{"compound": "Ruddlesden-Popper phase Sr4Zr3O10", "system": "epitaxial (001) film at +2% misfit strain, P21/c symmetry, axes referred to the undistorted Ruddlesden-Popper cell, a ≤ b", "method": "PBEsol on r²SCAN+rVV10 geometries", "remark": "not checked against measurements; the Ruddlesden-Popper cell can't hold tilts that may lower it", "average Born effective charge of O along the a axis [e]": -2.72, "average Born effective charge of O along the b axis [e]": -2.72, "mean oxygen Born dynamical charge along c [e]": -2.70}
{"compound": "perovskite BaTiO3:Ca,Zr (4 Ca_Ba + 4 Zr_Ti per 8 f.u.)", "system": "P1, one SQS, σij = 0, pseudocubic frame with a ≤ b ≤ c", "method": "PBEsol on r²SCAN+rVV10 geometries", "remark": "not checked against measurements", "average Born effective charge of O along the a axis [e]": -2.92, "average Born effective charge of O along the b axis [e]": -2.88, "mean oxygen Born dynamical charge along c [e]": -2.72}
{"compound": "(Er, F) co-doped anatase TiO2 (1 Er_Ti + 1 F_O in 16 f.u.)", "system": "stress-free Pm cell, most stable ordering found, in the frame of the ideal anatase cell with a ≤ b", "method": "PBEsol on r²SCAN+rVV10 geometries", "remark": "not checked against measurements", "average Born effective charge of O along the a axis [e]": -3.06, "average Born effective charge of O along the b axis [e]": -3.23, "mean oxygen Born dynamical charge along c [e]": -2.81, "average Born effective charge of F along the a axis [e]": -3.45, "average Born effective charge of F along the b axis [e]": -0.86, "mean fluorine Born dynamical charge along c [e]": -0.98}
{"compound": "perovskite BaTiO3 with 6 Y for Ba and 6 Al for Ti in 8 formula units", "system": "one quasi-random cell, stress-free, space group Cc, pseudocubic axes a ≤ b ≤ c", "method": "PBEsol on r²SCAN+rVV10 geometries", "remark": "not checked against measurements", "average Born effective charge of O along the a axis [e]": -2.53, "average Born effective charge of O along the b axis [e]": -2.49, "mean oxygen Born dynamical charge along c [e]": -2.49}
{"compound": "perovskite BaTiO3:Na,Nb (1 Na_Ba + 1 Nb_Ti per 8 f.u.)", "system": "one quasi-random supercell, stress: none, space group: R3m, pseudocubic axes: a ≤ b ≤ c", "method": "PBEsol on r²SCAN+rVV10 geometries", "remark": "not checked against measurements", "average Born effective charge of O along the a axis [e]": -3.01, "average Born effective charge of O along the b axis [e]": -3.01, "mean oxygen Born dynamical charge along c [e]": -3.01}